tetragonal In₉Y₂Ca (P4/mmm); r2SCAN; cell volume per atom 24.9 A^3/atom